Computed values

* α-cristobalite SiO2(101) with 4.9 single silanols per nm², band of the Si-O stretch of OH bonded to Hf and Si (one mode per cell) at the reacting site after the step Hf-O-H* + Ti(OMe)4 → Hf-O-Ti(OMe)3* + MeOH (earlier: HfCl4 binds at O-H and loses Cl as HCl, then H2O replaces the grafted group's Cl with OH, releasing HCl (three times)), 1.6 nm² cell: DFT-PBEsol (remark: not checked against measurements; the product may have lower forms) infrared intensity (per cell, field normal to the surface) 43 km/mol